DFT results

Task: estimate the r²SCAN result for rhombohedral LaAlO3 (R-3c) (-1.5% biaxial strain in the (0001) plane).
Answer: strain perpendicular to the (0001) plane 0.684 %